{"compound": "K2CuC2O6", "space_group": "Fdd2", "method": "HISS", "net magnetic moment [μB/atom]": 0.09}
{"compound": "Fe2MnSn3", "space_group": "Cmmm", "method": "PET-OMat-S (machine-learned potential)", "bulk modulus [GPa]": 78}
{"compound": "AlO3Si", "space_group": "P-31m", "system": "(0001) biaxial strain, ε = +1%", "method": "r2SCAN-L", "hole mass (harmonic mean over directions) [m_e]": 0.914, "energy relative to the unstrained cell [meV/atom]": 2.412, "mean in-plane stress, positive in tension [GPa]": 4.204}
{"compound": "Ge2Pt2SSe3", "space_group": "I4/mmm", "system": "at a pressure of 4 GPa", "method": "r2SCAN meta-GGA", "reflectance at 589 nm [%]": 66.45, "refractive index at 589 nm": 2.659, "extinction coefficient at 589 nm": 4.280, "refractive index at 193 nm": 0.935, "extinction coefficient at 193 nm": 1.848}
{"compound": "CoFe5MnNi", "space_group": "Immm", "method": "r2SCAN meta-GGA", "density of states within about 0.2 eV of the Fermi level [states/eV per atom]": 0.569, "spin polarisation near the Fermi level [%]": -40.65, "largest spin moment on one atom [μB]": 2.800}
{"compound": "Mg3S2Te", "space_group": "Immm", "method": "GGA-PBEsol", "formation energy [eV/atom]": -1.20}
{"compound": "C6H8N2O4S", "space_group": "P2_1/m", "method": "HSE12", "computed smallest direct gap [eV]": 5.129}
{"compound": "AlB2In5N8", "space_group": "P3m1", "system": "at a pressure of 3 GPa", "method": "r2SCANh", "computed band gap [eV]": 0.81}
{"compound": "WCo2Zn", "space_group": "P4/mmm", "system": "-1.6% biaxial strain in the (001) plane", "method": "SevenNet-l3i5 (machine-learned potential)", "remark": "doubtful: it relaxed to a cell whose proportions differ from the given one's by over 8%", "energy relative to the unstrained cell [meV/atom]": 8.338, "mean in-plane stress, positive in tension [GPa]": -6.970}
{"compound": "As2CaCePd2", "space_group": "Pmma", "system": "uniaxial [001] strain of -1.6%", "method": "r2SCAN meta-GGA", "density of states within about 0.4 eV of the Fermi level [states/eV per atom]": 0.544, "spin polarisation near the Fermi level [%]": 41.62, "largest spin moment on one atom [μB]": 0.749}
{"compound": "YScZnIn", "space_group": "P-43m", "method": "DFT-LDA", "computed band gap [eV]": 0.00}
{"compound": "IrLaO6Sb", "space_group": "P312", "system": "-4.5% biaxial (0001) strain at constant perpendicular cell length", "method": "GGA-PBEsol", "density of states within about 0.2 eV of the Fermi level [states/eV per atom]": 0.559, "spin polarisation near the Fermi level [%]": -78.26, "largest spin moment on one atom [μB]": 0.611, "energy relative to the unstrained cell [meV/atom]": 75.74, "mean in-plane stress, positive in tension [GPa]": -20.80}
{"compound": "Mg5Sc3", "space_group": "Cmmm", "method": "HSE06 hybrid DFT", "volume [Å³/atom]": 23.1}
{"compound": "CMn2Si2Zr2", "space_group": "I4/mmm", "method": "r2SCAN meta-GGA", "remark": "doubtful", "volume [Å³/atom]": 14.9}
{"compound": "AgGa2Pt2Sc", "space_group": "P-3m1", "method": "DFT-LDA", "density of states within about 0.2 eV of the Fermi level [states/eV per atom]": 0.386}
{"compound": "ordered Zr0.2Ti0.8N", "space_group": "I4/mmm", "method": "SevenNet-0 (machine-learned potential)", "shear modulus (Hill average) [GPa]": 132.4, "Young's modulus (Hill average) [GPa]": 344.8, "elastic constant C11 [GPa]": 474.4, "elastic constant C12 [GPa]": 301.4, "elastic constant C13 [GPa]": 123.5, "elastic constant C33 [GPa]": 573.8}
{"compound": "BePbSTe", "space_group": "I-4m2", "method": "r2SCAN meta-GGA", "hole mass (harmonic mean over directions) [m_e]": 0.499}
{"compound": "Hg2MgS3", "space_group": "Cc", "system": "uniaxial [010] strain of +1.2%", "method": "MACE-MPA-0 (machine-learned potential)", "energy relative to the unstrained cell [meV/atom]": 0.547, "uniaxial stress, positive in tension [GPa]": 0.568}
{"compound": "Se5V", "space_group": "Cmcm", "system": "ferromagnetically ordered", "method": "vdW-DF-cx", "remark": "doubtful", "density of states within about 0.4 eV of the Fermi level [states/eV per atom]": 0.273}
{"compound": "Cd4HgTe6Zn", "space_group": "P3m1", "method": "Stillinger-Weber (force field)", "lowest optical phonon at the zone centre (negative if imaginary) [cm⁻¹]": 22.26}
{"compound": "CuOZn3", "space_group": "Pm-3m", "method": "PET-OMat-S (machine-learned potential)", "shear modulus (Hill average) [GPa]": 10.14, "Young's modulus (Hill average) [GPa]": 29.31, "elastic constant C11 [GPa]": 99.03, "elastic constant C12 [GPa]": 85.33, "elastic constant C44 [GPa]": 13.18, "Poisson's ratio (Hill average)": 0.446}
{"compound": "CdI2O2Sn2", "space_group": "C2/m", "system": "lattice parameters set to Pb2CdO2I2 values", "method": "r2SCAN+rVV10", "shear modulus (Hill average) [GPa]": 13.79, "Young's modulus (Hill average) [GPa]": 34.57, "Poisson's ratio (Hill average)": 0.253}
{"compound": "Cu", "space_group": "Fm-3m", "system": "-1.5% uniaxial strain along [001]", "method": "PET-OMat-S (machine-learned potential)", "energy relative to the unstrained cell [meV/atom]": 0.544, "uniaxial stress, positive in tension [GPa]": -0.967}
{"compound": "CdGeMg", "space_group": "F-43m", "system": "uniaxial [111] strain of +1.5%", "method": "r2SCAN meta-GGA", "energy relative to the unstrained cell [meV/atom]": 1.423, "uniaxial stress, positive in tension [GPa]": 1.385}